DFT results

Formula  Symmetry  Theory  Result
Nb₂MoSb  P4₂/mmc  DFT-r2SCAN  magnetic moment 0.0 μB per atom
Ba₆Mg₁₉Al₄  I4/mmm  DFT-r2SCAN  shear modulus 23 GPa; Young's modulus 54 GPa